We ran r2SCAN+rVV10 with HSE06 band edges on P-43m Cu3NbS4(110) on Fm-3m CaF2(110) and found that its valence offset (film less substrate) is 4.09 eV and its conduction offset (film less substrate) is -2.83 eV. When Sn in place of Si at the interface of NiSi2(111) on Si(111), type A (1.95×10¹⁴ per cm²) is calculated with r²SCAN (remark: an idealized interface; this method failed its lab check), the electron barrier is 0.43 eV and the hole barrier is 0.35 eV. We ran r2SCAN+rVV10 with HSE06 band edges on WTeSe on PbFI (remark: this method failed a lab check: barrier for holes) and found that its hole barrier from the lower sheet into the upper is -1.573 eV. We ran r2SCAN+rVV10 with HSE06 band edges on InSe(0001) (R3m)/TlBiTe$_2$(0001) (R$\bar{3}$m) and found that its conduction offset (film less substrate) is -0.44 eV. When a PtTe contact to WSSe monolayer (S side down) is calculated with r2SCAN+rVV10 with HSE06 band edges (remark: this method failed a lab check: a barrier's change between two contacts, against spectra), the electron barrier is 0.819 eV and the hole barrier is 1.111 eV. We ran r2SCAN+rVV10 with HSE06 band edges on a Fe$_3$Al(110) (Fm$\bar{3}$m) contact on MgTe$_2$(110) (Pa$\bar{3}$) (remark: this method failed a lab check: a barrier's change between two metals on one substrate) and found that its electron barrier is 0.69 eV and its hole barrier is 1.05 eV. We ran r2SCAN+rVV10 with HSE06 band edges on Pnma TiSi(001) on Pnma BaCO3(001) (remark: this method failed a lab check: a barrier's change between two metals on one substrate) and found that its electron barrier is 1.54 eV and its hole barrier is 4.72 eV. We ran r2SCAN+rVV10 on Pmmn CrSBr(001) on I-42d AgAlS2(101) and found that its work of separation is 0.18 J/m², its shortest distance across is 3.33 Å and its interface dipole is -0.09 eV.